Computed values

With RPBE against the same mixture relaxed again, we obtain for Ge<sub>6</sub>NiSc<sub>2</sub> [Cmmm] (compare: mixture) an E<sub>RPBE</sub>(compound) − E<sub>RPBE</sub>(competing-phase mixture) of 29 meV per atom.
Calculations on Ta2Pd3 [Pmmm] with r²SCAN yield a K<sub>0</sub> of 215 GPa.
Calculations on Ca4GeI4 [C2/m] with G0W0 with spin-orbit coupling yield a calculated E<sub>g</sub> of 1.69 eV.
With r²SCAN, we obtain for the (111) BeO<sub>4</sub>W surface [Pm-3n] a surface energy per unit area of 0.30 J/m².